Calculated properties

Compound  Space group  System  Method  Remark  Result
Ti3MoGe2  P2/m  -  r²SCAN  -  D(E) averaged from about 0.4 eV below to about 0.4 eV above E$_{F}$ 0.665 states/eV per atom
CoFe8  I4/mmm  -  HISS  -  calculated band gap 0.00 eV
Ti4NbWAl6  C2/m, monoclinic  -  r²SCAN  -  ΔH$_{f}$ -0.38 eV atom⁻¹
ordered Hf$_{0.5}$Ti$_{0.5}$Ni$_{3}$  P-6m2  -  GGA-PBEsol  doubtful: the average over energy may be far from the value at the Fermi level itself, and can even change the other way  D(E) averaged from about 0.2 eV below to about 0.2 eV above E$_{F}$ 0.301 states/eV per atom
Rb2HgBi  Cmcm  -  HSE  -  softest optical mode frequency at q = 0 (negative if unstable) -51.95 cm⁻¹
ZrRu2N3  P4/mmm  -  r2SCAN+SOC  -  total magnetic moment per atom 0.30 μ_B/atom
GeAs2Te4  R-3m  -2.4% uniaxial strain along [1-100]  rVV10  -  softest optical mode frequency at q = 0 (negative if unstable) -71.87 cm⁻¹
spinel CdIn2O4  Fd-3m  -  MACE-MPA-0 (machine-learned potential)  without LO-TO splitting  maximum zone-center phonon frequency (no LO-TO splitting) 571 cm⁻¹
Sn$_{2}$Cu$_{2}$Ba  C2/m  -  WC  -  softest optical mode frequency at q = 0 (negative if unstable) 87.05 cm⁻¹
Ba2Pd  I4/mmm  -  GGA-PBEsol  -  elastic constant C$_{44}$ 5.56 GPa; Poisson's ratio (Hill) 0.325; longitudinal wave speed c$_{L}$ in a polycrystal 2.321 km s⁻¹; polycrystalline shear wave velocity 1.181 km s⁻¹; elastic Debye temperature θ$_{D}$ 118.0 K
ScKRbF$_{5}$  Pmmm  -  HISS+SOC  -  calculated band gap 9.53 eV
PtB  P63/mmc  -  r²SCAN  -  softest optical mode frequency at q = 0 (negative if unstable) 99.11 cm⁻¹
Cd$_{5}$MgS$_{4}$TeSe  Cm  -  r²SCAN  -  largest normal-mode wavenumber at the simulation cell's Brillouin-zone center 318.7 cm⁻¹; enthalpy of mixing ΔH$_{mix}$ from the Cm end members MgCd$_{5}$S$_{4}$Te$_{2}$ and MgCd$_{5}$S$_{4}$Se$_{2}$ 4.745 meV per atom
KBrF2  C2/m  -  HISS  -  calculated band gap 5.27 eV
Mg5HgO6  C2/m  -  GGA-PBEsol  -  softest optical mode frequency at q = 0 (negative if unstable) 108.7 cm⁻¹
SnTi$_{3}$  Cmcm  -  PET-OMat-S (machine-learned potential)  -  average volume per atom 18.0 Å^3/atom